DFT results

α-cristobalite SiO2(101) with 2.4 OSiMe3 and 2.4 OH per nm², C atom (in CH2O2; bonded to H and 2 O, and to C of the surface) of reacted HCOOH (turned into C2H5O2 (with CH3 from the slab, on Si)), coverage 0.61 per nm² | PBEsol ΔSCF on r2SCAN+rVV10 geometries (remark: its lab check passed, but had no case like this; one of several forms of this termination; other products may be lower) | C 1s core-level binding energy (CLBE, from the surface's pre-adsorption vacuum level, aligned to one measured peak): 292.83 eV
clean Mo(110), C atom (bonded to 2 C and N, and to Mo of the surface; C-C 1.41 to 1.45 Å, C-N 1.43 Å, C-surface Mo 2.47 Å) of intact adsorbed benzotriazole, at a coverage of 0.89/nm² | r2SCAN ΔSCF on r2SCAN+rVV10 geometries (remark: its lab check passed, but had no case like this) | C 1s XPS peak position on a Fermi-referenced binding-energy scale calibrated with one measured line: 285.72 eV
pristine RuAl(110), C atom (bonded to 3 H and N; one of 6 alike) of intact adsorbed Al(NMe2)3, at a coverage of 1.00/nm² | PBEsol ΔSCF on r2SCAN+rVV10 geometries (remark: its lab check passed, but had no case like this) | C 1s XPS peak position on a Fermi-referenced binding-energy scale calibrated with one measured line: 285.43 eV
OH-terminated m-ZrO₂(-111) (4.5 bridging OH nm⁻²), C atom (in C5H7O2; bonded to O and 2 C; one of 2 alike) of reacted acetylacetone (enol) (split into C5H7O2 (on Zr) and H (on O)), at a coverage of 0.75/nm² | HSE06 ΔSCF on r2SCAN+rVV10 geometries (remark: its lab check passed, but had no case like this; other products may be lower; less sure, as electrons probably drifted into a level that the hole pulls down) | C 1s core-level binding energy (CLBE, from the surface's pre-adsorption vacuum level, aligned to one measured peak): 291.95 eV